Simulation summary

When an isolated neutral Al–Kr atom pair (most stable electronic state found within the spin-unrestricted approach) is calculated with scalar-relativistic ωB97M-V (remark: unlike r2SCAN's), the number of spin-up minus spin-down electrons with the atoms 0.3 Å apart is 3 and the number of spin-up minus spin-down electrons with the atoms 0.5 Å apart is 1. We ran scalar-relativistic MP2 on an isolated neutral V–Cu atom pair (lowest-energy electronic solution found, vs. two non-interacting atoms) (remark: not checked against measurements) and found that its interaction energy at a separation of 0.25 Å is 7320.4 eV, its interaction energy at a separation of 0.3 Å is 4715.1 eV, its interaction energy at a separation of 0.35 Å is 3209.0 eV, its interaction energy at a separation of 0.4 Å is 2284.9 eV, its interaction energy at a separation of 0.45 Å is 1618.4 eV and its interaction energy at a separation of 0.5 Å is 1132.8 eV. We ran HSE06 on r2SCAN geometries on an O atom (bonded to 3 In and 1 Ga at 1.89 to 2.50 Å) in amorphous InGaZnO4 (defect-free quenched configuration #7) (remark: such values missed their lab check; a learned potential made the glass) and found that its ¹⁷O quadrupole coupling constant (C_Q) is -4.18 MHz. We ran HSE06 (relaxed in HSE06) on a water molecule taken up intact or as two OH groups by an amorphous oxide of indium, gallium and zinc in the atomic ratio 1:2:1 (at a site beside a void where it rests at charge 0 as two hydroxyls, with O bonded to In at 2.12 Å, In at 2.13 Å, and O bonded to Ga at 1.92 Å, Ga at 1.99 Å) (remark: a learned potential made the glass; not checked against measurements, and a related check on crystals missed; one site in one model; includes a lasting rearrangement of the glass) and found that its energy of two hydroxyls relative to the intact molecule is -0.57 eV. When an interstitial H atom next to an interstitial H atom (H_{i}–H_{i}) in baddeleyite (ZrO2) (charge +1, spin 1/2, about C1 symmetry, nucleus: Zr with 7 O at 2.13 to 2.25 Å and 1 H at 2.39 Å, with the most spin) is calculated with PBEsol on HSE06 geometries (remark: hardly checked against measurements for such a metal; this charge is never the stable one; the orbital term is left out, and may be large; the isotropic part lacks core polarization), the axial hyperfine parameter b of ⁹¹Zr (defined by A∥ = a + 2b) is -8.26 MHz. When an MFM capacitor of tetragonal (P4mm) PbTiO3 (001) with its VN(001) top and bottom electrodes shorted (17 cation planes thick, ending in PbO, rock-salt VN strained to fit the film, abrupt single-domain model) is calculated with spin-polarized r2SCAN+rVV10 on geometries relaxed without spin (remark: the same calculation in HSE06 missed its lab check; the electrode is strained by up to 5.3%; carriers spilled into the film in r2SCAN+rVV10, so barriers and fields reflect a pinned band edge, not the interface), the Φ_n (P pointing away from the interface) is -0.10 eV, the n-type SBH (polarization into the interface) is -0.03 eV, the hole barrier Φ_h at the interface with negative bound polarization charge is 2.16 eV and the Φ_p (P pointing toward the interface) is 2.08 eV. When As in place of one Si atom 0.6 Å below the Si-terminated hexagonal MoSi2(10-11) surface is calculated with RPBE on rescaled rev-vdW-DF2 geometries (remark: the same calculation in rev-vdW-DF2 missed its lab check on pure metals), the substitution energy of As for Si (As referenced to gas-phase AsH3 minus 3/2 H2, Si to solid Si) is -0.74 eV and the segregation energy ΔE_seg referenced to a like site 4.5 Å beneath the surface (negative values favour this site) is -1.34 eV. We ran r2SCAN ΔSCF on r2SCAN+rVV10 geometries on a surface Hf atom (bonded to 6 O, and to O of the adsorbate; 3.2 Å below the adsorbate-free surface's top heavy atom) beside intact adsorbed SiMe3(OMe) on amorphous HfO2 with 6.7 OH groups/nm² (at a coverage of 0.84/nm²) (remark: its lab check passed, but had no case like this; one small patch, and a learned potential made the glass; less sure for a transition metal in a compound) and found that its Hf 4f7/2 relative binding energy (substrate line set to zero) is 0.29 eV, its Hf 4f7/2 CLS in the initial-state approximation, relative to the substrate peak is 0.21 eV and its final-state relaxation term in BE(Hf 4f7/2) − BE(substrate Hf 4f7/2) is 0.08 eV. When the 180° ferroelectric domain wall on (100) in tetragonal PbTi0.917Zr0.083O3 (1 random config., N_sites = 180) is calculated with HSE06 on r2SCAN+rVV10 geometries (remark: not checked against measurements; the walls aren't all flat; may not be converged with the cell's length), the mean ΔE_DW,mig (flat wall, single step) is 124 mJ/m². We ran LC-ωPBE-D3(BJ)/SMD//B3LYP-D4 on H3PO4 attack on a Si(NH2)3-N(CH3)2 cluster representing SiCN with Si–N bond rupture in aqueous medium (explicit solvation by 3 further H2O, 1 mol dm⁻³ etchant, by an associative mechanism) (remark: this method missed its lab check) and found that its relative Gibbs energy of the pre-reactive complex (25 °C, separated reactants as zero) is -43.9 kJ mol⁻¹, its ΔG‡(TS1) vs. separated reactants (Si–O formation + H transfer, 25 °C) is -8.9 kJ mol⁻¹, its ΔG(INT) vs. separated reactants (adduct, 25 °C) is -101.7 kJ mol⁻¹, its Gibbs free energy of TS2 (Si–N bond cleavage) relative to the separated reactants at 25 °C is -49.4 kJ mol⁻¹ and its G(product complex) − G(separated reactants) at 25 °C is -114.1 kJ mol⁻¹. When a 180° ferroelectric domain wall lying in the (11-20) plane of wurtzite GaN (armchair IDB, +2% biaxial strain in the c-plane) is calculated with r²SCAN (remark: not checked against measurements), the γ_DW is 330.8 mJ/m², the barrier to domain-wall propagation by one step, whole wall moving together is 274.3 mJ/m² and the ΔP across the domain wall is 252.7 μC/cm². When one triplet O2 molecule in hydrogenated silicon nitride glass (SiN:H, H atomic fraction 20%) represented by Si44N62H26 (diffusion bottleneck in one simulation cell, ring of 9 Si + 9 N, center 1.79 Å from the nearest unperturbed host atom, closest contact d(O–H) = 1.99 Å) is calculated with PBE0-D3(BJ) on r2SCAN+rVV10 geometries (remark: not checked against measurements; the glass is a bond-switching model; the search can miss sites where the gas takes an electron or reacts; for the intact gas, which may also react with the glass), the gas permeation barrier, taken as the maximum insertion energy along the easiest path through the glass with respect to the free gas is 0.91 eV and the migration barrier from the lowest-energy site to the highest saddle point on the most favorable path through the glass is 1.19 eV. We ran GGA-PBEsol on the step along [001] on the (110) surface of NiAl in Pm-3m (unreconstructed, one layer high, from the vicinal (320) surface with terraces 10.1 Å wide, second lowest-energy edge termination in PBEsol at midway chemical potentials, whose least coordinated atom is Ni with 8 neighbours, with 0.5 fewer Al atoms per period than the crystal and its terraces would have, for the Al atom with 13 neighbours within 2.98 Å) and found that its displacement Δz from the ideal bulk site along the outward normal of the vicinal surface is 0.02 Å and its mean signed deviation of bond lengths from their bulk values is -0.3 %. We ran RPBE//rev-vdW-DF2 on the reaction Co(CH2CHCH2)* → Co(CH2CHCH)* + H* on Co/Si-terminated CoSi(100) and found that its energy barrier for the surface reaction from the adsorbed initial state is 0.73 eV. When an isolated pair of neutral W and Pt atoms (lowest electronic state found) is calculated with scalar-relativistic r2SCAN, the splitting between the two lowest-energy electron configurations found (R = 1 Å) is 0.01 eV, the splitting between the two lowest-energy electron configurations found (R = 1.1 Å) is 0.06 eV, the splitting between the two lowest-energy electron configurations found (R = 1.2 Å) is 0.49 eV, the splitting between the two lowest-energy electron configurations found (R = 1.3 Å) is 0.49 eV, the splitting between the two lowest-energy electron configurations found (R = 1.4 Å) is 0.08 eV and the splitting between the two lowest-energy electron configurations found (R = 1.5 Å) is 0.27 eV. We ran r2SCAN+rVV10//rev-vdW-DF2 on the reaction cyclo[C(CH2CH3)CH2CH2CH2CH2CH2]* → cyclo[C(CH2CH3)CH2CH2CH2CH2CH]* + H* on Ru(10-11) (remark: the same calculation in rev-vdW-DF2 missed its lab check) and found that its energy barrier for the surface reaction from the adsorbed initial state is 0.14 eV. When a Ga atom (with a share of the trapped electrons; neighbours O at 1.98, 2.04, 2.06 and 2.09 Å; nearest metal Zn at 2.57 Å; 1.59 Å from the defect) at an O vacancy (charge 0; the missing O was bonded to 1 In, 1 Ga and 2 Zn; nearest metals Ga at 1.6 Å, Zn at 1.7 Å, In at 2.4 Å, Zn at 2.6 Å and Zn at 3.3 Å) in non-crystalline In–Ga–Zn oxide with [In]:[Ga]:[Zn] = 1:1:4 is calculated with r²SCAN (remark: a learned potential made the glass), the s-electron gain inside the atomic sphere vs. the same atom with no defect is 0.12. When Ni adatom on a free-standing 1H-MoTe2 monolayer with a V_Te2 column vacancy (top and bottom Te of the same column missing) (at the relaxed adatom position) is calculated with r2SCAN+rVV10 (remark: this method missed its lab check), the d_⊥ from the sheet mid-plane is 1.80 Å. When MoCl5 adsorbed on a full inhibitor layer of bis(dimethylamino)dimethylsilane (bound by SiMe2(NMe2)2 + H* → SiC4H12N* + C2H7N; 3.1 per nm²), less one molecule per cell, on amorphous Ta2O5 with 4.7 OH/nm² (1.27 nm² supercell) is calculated with transition-state theory on r2SCAN+rVV10 (remark: not checked against measurements; one patch of a glass that a learned potential made; the adsorbed precursor is ionized, so this holds only at about one per cell; the slab has a lower form; with estimated vibrations), the activation energy for molecular desorption from the Arrhenius equation at 400 °C is 0.87 eV, the log10 of the pre-exponential factor for molecular desorption in s⁻¹ at 400 °C is 16.5, the log10[k_des,mol (s⁻¹)] at 250 °C is 8.2, the log10[k_des,mol (s⁻¹)] at 400 °C is 10.1 and the log10[k_des,mol (s⁻¹)] at 550 °C is 11.2. When randomly placed Si atoms on W sites in W in Im-3m (3.0 per 100 lattice sites) is calculated with LDA on PBEsol geometries, the g(E_F), electronic density of states per atom at the Fermi level is 0.44 states/(eV atom). When the gas-phase dissociation AlMe2(OEt) → AlMe(OEt) + CH3 is calculated with PBE0-D3(BJ)//ωB97X-D3(BJ) (remark: not checked against measurements), the 0 K bond dissociation energy is 3.37 eV. We ran r2SCAN+rVV10 on an individual Ne atom on a suspended, defect-free hexagonal bilayer SiO2 membrane and found that its ΔZPVE at the translocation transition state (free gas as reference) is 0.026 eV. When MoO(NH)(OH) on β-Mo2N(001) with both Mo and N atoms in the terminating layer is calculated with rev-vdW-DF2, the sum of net atomic Bader charges over the adsorbate is -1.05 e, the work function shift on adsorption at 1 adsorbate per 1.08 nm² is -0.32 eV and the highest harmonic wavenumber of the adsorbate is 3624 cm^-1. When Na on Al's site in wurtzite AlN in P63mc (in its lowest form at each charge) is calculated with DD-r2SCAN (remark: not checked against measurements), the lowest principal value of the elastic dipole tensor for q = -1, E_F = E_VBM (positive = expansive) is 6.0 eV, the intermediate principal component of the defect elastic dipole in charge state -1, Fermi energy at the valence-band maximum, positive for a defect that expands the host is 16.7 eV and the P_max(q = -1, E_F = E_VBM), largest eigenvalue of the elastic dipole tensor (positive = expansion) is 18.7 eV.